Crystal & System & Theory & Remark & Result \\
\hline
β-Si$_3$N$_4$(0001) with 6.0 OH/nm² and 6.0 NH/nm² & HfCl4 adsorbed on a full inhibitor layer of (dimethylamino)trimethylsilane (bound by SiMe3(NMe2) + H* → SiC3H9* + C2H7N; 2.0 per nm²), less one molecule per cell,, slab cell with a surface area of 1.50 nm² & transition-state theory on rev-vdW-DF2//r2SCAN+rVV10 & not checked against measurements; the slab has a lower form; with estimated vibrations & Arrhenius activation energy of molecular desorption (250 °C) 1.57 eV; log10 of the rate constant of molecular desorption in s⁻¹ (150 °C) -0.7; log10 of the rate constant of molecular desorption in s⁻¹ (250 °C) 2.9; log10 of the rate constant of molecular desorption in s⁻¹ (350 °C) 5.3 \\
SiOCH, modeled as methylated amorphous SiO$_2$ with 2.8 Si-CH$_3$ and 1.4 OH per nm² & (tert-butyl)phosphine adsorbed, slab cell with a surface area of 1.45 nm² & transition-state theory on ωB97M-V//r2SCAN+rVV10 & not checked against measurements; one patch of a glass that a learned potential made; the slab may have a lower form & Arrhenius activation energy of molecular desorption (250 °C) 0.56 eV; log10 of the rate constant of molecular desorption in s⁻¹ (150 °C) 10.0; log10 of the rate constant of molecular desorption in s⁻¹ (250 °C) 11.3; log10 of the rate constant of molecular desorption in s⁻¹ (350 °C) 12.1; log10 of the rate constant of molecular desorption in s⁻¹ (450 °C) 12.7 \\
Ru(0001) slab carrying a complete H adlayer in the fcc hollows & (dimethylamino)trimethylsilane adsorbed, slab cell with a surface area of 1.01 nm² & transition-state theory on optB88-vdW//r2SCAN+rVV10 & not checked against measurements; another reaction may be faster & Arrhenius activation energy of molecular desorption (250 °C) 0.68 eV; log10 of the rate constant of molecular desorption in s⁻¹ (150 °C) 8.8; log10 of the rate constant of molecular desorption in s⁻¹ (250 °C) 10.4; log10 of the rate constant of molecular desorption in s⁻¹ (350 °C) 11.4; log10 of the rate constant of molecular desorption in s⁻¹ (450 °C) 12.1 \\
clean (110) facet of W & MoCl5 adsorbed on a full inhibitor layer of pentanenitrile (bound by BuCN → C5H8N* + ½ H2; 2.7 per nm²), slab cell with a surface area of 1.48 nm² & transition-state theory on optB88-vdW//r2SCAN+rVV10 & not checked against measurements; with estimated vibrations & Arrhenius activation energy of molecular desorption (400 °C) 1.67 eV; log10 of the rate constant of molecular desorption in s⁻¹ (250 °C) 2.6; log10 of the rate constant of molecular desorption in s⁻¹ (400 °C) 6.2; log10 of the rate constant of molecular desorption in s⁻¹ (550 °C) 8.4 \\
amorphous Al2O3 with 7.2 OH per nm² & (1-ethyl-1,4-cyclohexadiene)(ethylbenzene)ruthenium adsorbed, 1.11 nm² cell & transition-state theory on rev-vdW-DF2//r2SCAN+rVV10 & not checked against measurements; one patch of a glass that a learned potential made; the slab has a lower form & Arrhenius activation energy of molecular desorption (250 °C) 0.94 eV; log10 of the rate constant of molecular desorption in s⁻¹ (150 °C) 7.4; log10 of the rate constant of molecular desorption in s⁻¹ (250 °C) 9.6; log10 of the rate constant of molecular desorption in s⁻¹ (350 °C) 11.0; log10 of the rate constant of molecular desorption in s⁻¹ (450 °C) 12.0 \\
amorphous HfO$_2$ with 6.7 OH/nm² & benzoic acid adsorbed, slab cell with a surface area of 1.19 nm² & transition-state theory on rev-vdW-DF2//r2SCAN+rVV10 & not checked against measurements; one patch of a glass that a learned potential made & Arrhenius activation energy of molecular desorption (250 °C) 1.40 eV; log10 of the rate constant of molecular desorption in s⁻¹ (150 °C) 1.8; log10 of the rate constant of molecular desorption in s⁻¹ (250 °C) 5.1; log10 of the rate constant of molecular desorption in s⁻¹ (350 °C) 7.2; log10 of the rate constant of molecular desorption in s⁻¹ (450 °C) 8.8 \\
bare TiN(100) surface & tricarbonyl(trimethylenemethane)ruthenium adsorbed on a full inhibitor layer of bis(dimethylamino)dimethylsilane (bound by SiMe2(NMe2)2 → SiC4H12N* + C2H6N*; 1.1 per nm²), slab cell with a surface area of 1.78 nm² & transition-state theory on rev-vdW-DF2//r2SCAN+rVV10 & not checked against measurements; its electronic state is in doubt; with estimated vibrations & Arrhenius activation energy of molecular desorption (250 °C) 0.57 eV; log10 of the rate constant of molecular desorption in s⁻¹ (150 °C) 10.7; log10 of the rate constant of molecular desorption in s⁻¹ (250 °C) 12.0; log10 of the rate constant of molecular desorption in s⁻¹ (350 °C) 12.9 \\